| formula | space group | theory | width of hyperbolic range [eV] | mean interband ε2 from 800 to 2500 nm |
|---|---|---|---|---|
| AuRh2Sc6 | Immm | r2SCAN | 0.00 | 41 |
| SrRhBi2 | P4/nmm | r2SCAN+rVV10 | 0.61 | 19 |
| AuBaZn2 | Cmcm | r2SCAN | 0.00 | 37 |
| Ba2Ag7In | P-4m2 | r2SCAN | 0.00 | 37 |
| Al11IrY | C2/m | r2SCAN | 0.00 | 78 |
| Ca3Zn2 | Immm | r2SCAN | 0.00 | 32 |
| Pd2ScSr | P4/mmm | r2SCAN | 0.00 | 25 |
| MgY2Zn | P4/mmm | r2SCAN | 0.00 | 30 |
| Sc4Ni3Ir | Pmmm | r2SCAN | 0.00 | 23 |
| Ir4Sc3Zr | R-3m | r2SCAN | 0.00 | 33 |
| CoFe4PtSi2 | P-4m2 | r2SCAN | 0.00 | 18 |
| Ge3SeTe4Y8 | R-3m | r2SCAN+rVV10 | 0.00 | 3.5 |
| CuFe2Ni | P4mm | r2SCAN | 0.00 | 32 |
| Sr2Au4Zn5 | Fmmm | r2SCAN | 0.00 | 42 |
| AlNb4 | Fmmm | r2SCAN | 0.00 | 48 |
| Mg5PdRh4 | P4/mmm | r2SCAN | 0.00 | 25 |
| CLa8S3Se4 | R-3m | r2SCAN+rVV10 | 0.00 | 20 |
| Ca2Rh5Sn4 | Fmmm | r2SCAN | 0.00 | 37 |
| AlCu2S3 | Cc | r2SCAN | 0.00 | 5.8 |
| CoLaNiP2 | I-4m2 | r2SCAN | 0.00 | 29 |
| Au4GeIn3 | Pmm2 | r2SCAN | 0.00 | 73 |
| Ni12Sb3Si | P4/mmm | r2SCAN | 0.00 | 39 |
| BCCoY | P4/nmm | r2SCAN | 0.00 | 27 |
| La2Cu5Al12 | R-3m | r2SCAN | 0.00 | 65 |